Calculated properties

At the PBEsol level, LaPdGa2 (Cmcm) shows a formation energy of -0.8 eV per atom.
According to MACE-MPA-0 (machine-learned potential), tetragonal Al$_2$Cr$_5$Mo (P$\bar{4}$m2) has an elastic constant C44 of 86.95 GPa, a highest zone-centre vibration of the computed cell of 353.8 cm⁻¹, a Poisson's ratio (Hill average) of 0.261, a longitudinal speed of sound in a polycrystal of 6.946 km/s, a transverse speed of sound in a polycrystal of 3.951 km/s and an elastic Debye temperature of 558.0 K.